transition-state theory on PBEsol with r2SCAN+rVV10's prefactor gives a single Si adatom on Ag(110) (remark: the same calculation in r2SCAN+rVV10 missed its lab check on barriers) a hopping rate per path in the second easiest direction at 25 °C of 4.4e-11 s⁻¹, a hopping rate per path in the second easiest direction at 100 °C of 1.7e-06 s⁻¹, a hopping rate per path in the second easiest direction at 250 °C of 0.29 s⁻¹ and a hopping rate per path in the second easiest direction at 400 °C of 230 s⁻¹.
CCSD(T)//ωB97X-D3(BJ) gives the gas-phase oxidative addition MoHCp(CO)2 + H2 → MoH3Cp(CO)2 (remark: the same calculation in ωB97M-V missed its lab check on activation energies; its basis overbinds saddles with such heavy atoms, so the barrier is probably too low) an enthalpy of the singlet transition state for step 2 of 2 relative to the separated reactants at 298 K of -118.1 kJ mol⁻¹.
HSE06 on r2SCAN geometries gives a single Rh impurity atom in low-density glassy SiO2 (midgap Fermi level) (remark: not checked against measurements; the glass is a bond-switching model) a q of the most stable charge state of 1 e.
RPBE gives W5Si3 (space group I4/mcm) (W5Si3-type structure, in shear on (010) along [001], other stresses relaxed) (remark: the same calculation in r2SCAN missed its lab check) an ideal shear strength (first maximum of the true stress) of 15.9 GPa.